First-principles data

crystal	case	functional	remark	result
amorphous Si3N4 with 4.3 NH2 and 4.3 NH per nm²	reaction Co(CO)3(NO) → Co(CO)2(NO)* + CO, 1.16 nm² cell, gas at 10 Pa	transition-state theory on HSE06-D3(BJ)//r²SCAN+rVV10	r2SCAN+rVV10 missed its lab check on sticking probabilities; its edge-sharing tetrahedra may be unusually reactive; its electronic state is in doubt; one patch of a glass that a learned potential made; the slab has a lower form	log k_b (base 10, backward reaction, s⁻¹) at 250 °C 6.2; log10 of the reactive sticking probability at 250 °C -8.6
clean Cu(111) surface	reaction HfCp(NMe2)3 → C11H22HfN3* + H* (by C-H scission; HfCp(NMe2)3 = (cyclopentadienyl)tris(dimethylamido)hafnium) at a full inhibitor layer of hexafluoroacetylacetone (enol) (bound by Hhfac → C5HO2F6* + ½ H2; 2.7 per nm²), less one molecule per cell,, 1.48 nm² surface unit cell, gas-phase pressure of 10 Pa	transition-state theory on rev-vdW-DF2//r²SCAN+rVV10	not checked against measurements; a product has no bond to the surface, and might desorb; an unconfirmed saddle; the inhibitors move aside, over an unknown barrier; with estimated vibrations	log k_b (base 10, backward reaction, s⁻¹) at 250 °C 8.5
bare TiN(100) slab	reaction RuCp2 → C10H9Ru* + H* (by C-H scission, on the surface's metal atoms; RuCp2 = bis(cyclopentadienyl)ruthenium) at a full inhibitor layer of bis(dimethylamino)dimethylsilane (bound by SiMe2(NMe2)2 → SiC4H12N* + C2H6N*; 1.1 per nm²), less one molecule per cell,, 1.78 nm² surface unit cell, gas-phase pressure of 10 Pa	transition-state theory on rev-vdW-DF2//r²SCAN+rVV10	not checked against measurements; an unconfirmed saddle; other bonds change too; with estimated vibrations	log k_b (base 10, backward reaction, s⁻¹) at 250 °C 10.1
bare Mo(110)	reaction SiMe2(NMe2)2 → C6H17N2Si* + H* (by C-H scission; SiMe2(NMe2)2 = bis(dimethylamino)dimethylsilane), 1.12 nm² cell, gas at 10 Pa	transition-state theory on optB88-vdW//r²SCAN+rVV10	r2SCAN+rVV10 missed its lab check on sticking probabilities; with estimated vibrations	log k_b (base 10, backward reaction, s⁻¹) at 250 °C 1.8; log10 of the reactive sticking probability at 250 °C 0.0
a-HfO2 with an OH site density of 6.7 sites/nm²	reaction [C5H7O2]* + HfCp2Me2 → Me* + [C5H7O2]Hf(C5H5)2Me* (HfCp2Me2 = bis(cyclopentadienyl)dimethylhafnium) at a full inhibitor layer of acetylacetone (enol) (bound by Hacac + OH* → C5H7O2* + H2O; 3.3 per nm²), less one molecule per cell,, 1.19 nm² surface unit cell, gas-phase pressure of 10 Pa	transition-state theory on ωB97M-V//r²SCAN+rVV10	not checked against measurements; a product has no bond to the surface, and might desorb; an unconfirmed saddle; one patch of a glass that a learned potential made; with estimated vibrations	log k_b (base 10, backward reaction, s⁻¹) at 250 °C 5.6
clean W(110) surface	reaction HfCp(NMe2)3 → C11H22HfN3* + H* (by C-H scission; HfCp(NMe2)3 = (cyclopentadienyl)tris(dimethylamido)hafnium) at a full inhibitor layer of methanesulfonic acid (bound by MeSO3H → CH3SO3* + ½ H2; 6.1 per nm²), 1.48 nm² surface unit cell, gas-phase pressure of 10 Pa	transition-state theory on r²SCAN+rVV10	not checked against measurements; a product has no bond to the surface, and might desorb; an inhibitor lifts off the surface, over an unknown barrier; an unconfirmed saddle; includes a rearrangement of the surface; the inhibitors move aside, over an unknown barrier; with estimated vibrations	log k_b (base 10, backward reaction, s⁻¹) at 250 °C 5.5
AlN(0001) surface terminated by NH2 on three quarters of the top Al and by NH3 on the remaining quarter	reaction N-H* + MoO2Br2 → N-MoO2Br* + HBr, 1.00 nm² surface unit cell, gas-phase pressure of 10 Pa	transition-state theory on optB88-vdW//r²SCAN+rVV10	r2SCAN+rVV10 missed its lab check on sticking probabilities; the adsorbed by-product has given its proton to another atom; the polar slab has an unscreened field	log k_b (base 10, backward reaction, s⁻¹) at 250 °C 11.0
amorphous SiO2 with 4.1 OH per nm²	reaction O-H* + HfCp(NMe2)3 → O-Hf(C5H5)(NMe2)2* + HNMe2 (HfCp(NMe2)3 = (cyclopentadienyl)tris(dimethylamido)hafnium) at a full inhibitor layer of HCOOH (bound by HCOOH + OH* → CHO2* + H2O; 4.1 per nm²), less one molecule per cell,, 1.45 nm² cell, gas at 10 Pa	transition-state theory on optB88-vdW//r²SCAN+rVV10	not checked against measurements; from a constrained structure, not a true saddle; one patch of a glass that a learned potential made; other bonds change too; the slab has a lower form; with estimated vibrations	log k_b (base 10, backward reaction, s⁻¹) at 250 °C 10.0; log10 of the reactive sticking probability at 250 °C 0.0
clean Ru(0001) surface	reaction MoCl5 → MoCl5* (between the inhibitors) at a full inhibitor layer of ethanol (bound by EtOH → C2H5O* + ½ H2; 5.7 per nm²), 1.57 nm² surface unit cell, gas-phase pressure of 10 Pa	transition-state theory on r²SCAN+rVV10	not checked against measurements; from a constrained structure, not a true saddle; the inhibitors move aside, over an unknown barrier; the top may be a constrained point on the way into the layer; with estimated vibrations	log k_b (base 10, backward reaction, s⁻¹) at 400 °C 1.3; log10 of the reactive sticking probability at 400 °C 0.0
amorphous Al2O3 with 7.2 OH per nm²	reaction [C4H9O3P]H* + Mo(NtBu)2(NMe2)2 → [C4H9O3P]Mo(NtBu)2(NMe2)* + HNMe2 (Mo(NtBu)2(NMe2)2 = bis(tert-butylimido)bis(dimethylamido)molybdenum) at a full inhibitor layer of butylphosphonic acid (bound by BuPO3H2 + OH* → PC4H10O3* + H2O; 5.4 per nm²), 1.11 nm² cell, gas at 10 Pa	transition-state theory on r²SCAN+rVV10	not checked against measurements; a chelated product may be lower; one patch of a glass that a learned potential made; the reference layer relaxed to a lower form; the slab has a lower form; with estimated vibrations	log k_b (base 10, backward reaction, s⁻¹) at 250 °C 9.8; E_A (Arrhenius) for volatile product desorption at 250 °C 0.20 eV; base-10 logarithm of the Arrhenius A factor for release of the gaseous product from the surface, in s⁻¹, at 250 °C 13.6; log10 k_des (k_des in s⁻¹) for the gaseous product at 250 °C 11.7
m-ZrO2(-111) hydroxylated with 4.5 bridging OH nm⁻²	reaction O-H* + HfCp2Me2 → O-Hf(C5H5)2Me* + CH4 (HfCp2Me2 = bis(cyclopentadienyl)dimethylhafnium), 1.33 nm² surface unit cell, gas-phase pressure of 10 Pa	transition-state theory on r²SCAN+rVV10	this method missed its lab check on sticking probabilities	log k_b (base 10, backward reaction, s⁻¹) at 250 °C -7.6; log10 of the reactive sticking probability at 250 °C -0.3
disordered RuO2 layer on Ru(0001), with 3.8 OH per nm² (a model of ruthenium's native oxide)	reaction O-H* + Hf(NMe2)4 → O-Hf(NMe2)3* + HNMe2 (Hf(NMe2)4 = tetrakis(dimethylamido)hafnium) at a full inhibitor layer of acetic acid (bound by AcOH + OH* → C2H3O2* + H2O; 3.8 per nm²), less one molecule per cell,, 1.57 nm² surface unit cell, gas-phase pressure of 10 Pa	transition-state theory on rev-vdW-DF2//r²SCAN+rVV10	not checked against measurements; from a constrained structure, not a true saddle; its electronic state is in doubt; one patch of a glass that a learned potential made; other bonds change too; the reference layer relaxed to a lower form; with estimated vibrations	log k_b (base 10, backward reaction, s⁻¹) at 250 °C 12.5; log10 of the reactive sticking probability at 250 °C 0.0